DFT results

According to r2SCAN meta-GGA, O4TiV2 (#227) has a bulk modulus of 188 GPa.
According to r2SCAN meta-GGA, CdZn3Te4 (I-42m) has a bulk modulus of 47 GPa.
According to r2SCAN meta-GGA, Ni6VW (#25) has a bulk modulus of 254 GPa.
At the r2SCAN meta-GGA level, BaSn3 (#194) shows a bulk modulus of 33 GPa.
At the r2SCAN+rVV10 level, In2Se5 (C2/m) shows a bulk modulus of 23 GPa.
At the r2SCAN meta-GGA level, Cd4TeSeS2 (I-42m) shows a bulk modulus of 52 GPa.
At the r2SCAN meta-GGA level, CaSc2Te4 (#10) shows a bulk modulus of 38 GPa.
At the r2SCAN meta-GGA level, Tb3GaC (Pm-3m) shows a bulk modulus of 82 GPa.
At the DFT (PBEsol) level, In2Rb3Sb2 (#71) shows a bulk modulus of 18 GPa.
According to r2SCAN meta-GGA, Mn2Pd3 (#139) has a bulk modulus of 148 GPa.
At the r2SCAN meta-GGA level, BiCa2Pd2 (#127) shows a bulk modulus of 62 GPa.
According to r2SCAN meta-GGA, CaPdSr (#14) has a bulk modulus of 28 GPa.
According to r2SCAN meta-GGA, Ba2Cd6Sn3 (#189) has a bulk modulus of 43 GPa.
According to r2SCAN+rVV10, BaSb2Sn (#11) has a bulk modulus of 36 GPa.
At the r2SCAN+U level, Bi2MgMnO6 (R3) shows a bulk modulus of 114 GPa.
According to r2SCAN meta-GGA, NbMnPd6 (P4/mmm) has a bulk modulus of 183 GPa.
According to r2SCAN meta-GGA, Na5TaO5 (C2/c) has a bulk modulus of 62 GPa.
At the r2SCAN+rVV10 level, Cd2Na (#191) shows a bulk modulus of 34 GPa.
According to r2SCAN meta-GGA, TaAs6O12 (R-3) has a bulk modulus of 19 GPa.
According to r2SCAN meta-GGA, BiSc2Te (#57) has a bulk modulus of 64 GPa.
According to r2SCAN+rVV10, C3Nb4Si (#194) has a bulk modulus of 257 GPa.
At the r2SCAN meta-GGA level, CaNiIn2 (Cmcm) shows a bulk modulus of 64 GPa.
At the r2SCAN meta-GGA level, B4Rh6Sr (#191) shows a bulk modulus of 194 GPa.
At the r2SCAN+rVV10 level, kermesite (Sb2OS2) (P-1) shows a bulk modulus of 25 GPa.
According to r2SCAN+rVV10, As2La3Se (#71) has a bulk modulus of 74 GPa.
According to r2SCAN meta-GGA, Ag11Sr3 (#71) has a bulk modulus of 60 GPa.
At the DFT (PBEsol) level, C3NbTi5 (#12) shows a bulk modulus of 205 GPa.
At the r2SCAN meta-GGA level, K4ZnW3O12 (P-1) shows a bulk modulus of 31 GPa.
At the r2SCAN+U level, Ni34O40Zr3 (#139) shows a bulk modulus of 182 GPa.
According to r2SCAN meta-GGA, AuIn2 (#225) has a bulk modulus of 68 GPa.
At the r2SCAN meta-GGA level, Mn3Ru (#225) shows a bulk modulus of 130 GPa.
According to r2SCAN meta-GGA, Y2Mn2O7 (Fd-3m) has a bulk modulus of 211 GPa.